Simulation summary

MgZn3O4 [Cm], -2.4% biaxial strain in the (100) plane by PBEsol -> a 11.95 Å, unit-cell edge length b 3.172 Å, lattice parameter c 5.467 Å, mass per unit volume 5.128 g/cc, mean distance to the closest neighbouring atom 1.951 Å, minimum first-shell coordination distance d_min of Zn 1.948 Å
hexagonal lutetium sesquioxide, +1.5% equibiaxial strain in (0001) by LAK -> strain energy Es 3.604 meV/atom, mean in-plane stress σ∥ (positive = tensile) 4.436 GPa
VTa₂NbC₄ [Pmm2, #25], -2.25% [100] uniaxial strain by PBEsol -> calculated E_gap 0.00 eV
L12 Pd₃Sn [Pm3̄m, #221], -0.5% [111] uniaxial strain by PBE -> strain energy Es 0.235 meV/atom, uniaxial stress σ (positive in tension) -0.895 GPa
Li₂ZrMoO₄ [P6̄m2, #187] by LDA (remark: doubtful: it includes the strain energy of another functional's geometry) -> ΔHf -2.46 eV/atom
SrCaSn₂O₆ [P4/mmm, #123] by PBE (remark: doubtful) -> hole effective mass (harmonic mean over directions) 1.035 m₀
TiSi₃C₄ [P3m1, #156], -4.5% [112̄0] uniaxial strain by LDA -> mean atomic volume 10.5 A^3/atom
ordered Sn₀.₁₂₅Si₀.₈₇₅C [Cm, #8] by GFN1-xTB (tight binding) -> hole effective mass (harmonic mean over directions) 1.166 m₀
InGaSSe [P-6m2], +0.75% biaxial strain in the (0001) plane by HSE06@PBE -> calculated E_gap 1.12 eV
NiAs-type chromium(II) telluride by SCAN -> DOS within ~0.2 eV of EF 0.351 states/eV per atom, average Fermi velocity 4.610 10⁵ m/s, spin polarization near the Fermi level 99.99 %, largest atomic spin magnetic moment 3.989 μ_B [measured: ordered moment 2.45 μB (NiAs type, for Cr)]
Si₈C₇Ge [P3m1, #156], P = 2 GPa by LDA -> calculated E_gap 0.00 eV
β-Ge3N4 [P63/m], -0.5% biaxial strain in the (0001) plane by PW91 -> calculated lowest direct bandgap 1.789 eV
SrGa₂ (strontium digallide) [P6/mmm, #191] by PET-OMAD-S (machine-learned potential) -> ΔHf -0.51 eV/atom
CdSe [Fm-3m], +1.2% uniaxial strain along [111] by PET-OMat-S (machine-learned potential) -> min. optical phonon freq. at Γ (imag. as negative) 76.62 cm^-1
CsAlO2 [Fd-3m], +1% biaxial strain in the (001) plane by PBE -> calculated lowest direct bandgap 4.140 eV
rock-salt columbium carbide [Fm3̄m, #225] by r2SCAN (remark: without LO-TO splitting) -> highest optical phonon frequency at Γ 511 cm^-1 [measured: zone-centre TO phonon 17 THz (zone-centre optical mode, TO and LO not distinguished)]
ferroelectric LiTaO3 [R3c] by GLLB-SC -> calculated E_gap 6.37 eV [measured: band gap 4.8 eV]
W2MoO9 [Cmmm], +3.38% shear strain between [010] and [100] by PBEsol (remark: doubtful: the gap is so narrow that the bands may be inverted) -> hole effective mass (harmonic mean over directions) 1.870 m₀
W₂V₂S₃Se₅ [P3m1, #156], fixed W₂Mo₂S₃Se₅ cell by PBE+D3(BJ) -> mean distance to the closest neighbouring atom 2.442 Å, average nearest-neighbor distance at the 6-coordinate V site 2.417 Å
PdTaNbS6, sheet, +1% biaxial strain in its plane by PBEsol -> DOS within ~0.2 eV of EF 0.167 states/eV per atom, strain energy Es 1.975 meV/atom, average in-plane stress (tensile positive) 1.086 N/m
GeS (germanium(II) sulfide), 2D form by PBEsol -> electron affinity (EA) 3.34 eV
Cr₃Mn₃Bi₂ [P6̄m2, #187] by MACE-MPA-0 (machine-learned potential) -> elastic stiffness c44 38.51 GPa
TiTaSiGe [Pmmm], +1% biaxial strain in the (001) plane by PET-OMat-S (machine-learned potential) -> strain energy Es 1.096 meV/atom, mean in-plane stress σ∥ (positive = tensile) 1.127 GPa
HfSnS₂Se₂, 2D form, fixed HfTiS₂Se₂ cell by AM05 -> DOS within ~0.2 eV of EF 0.180 states/eV per atom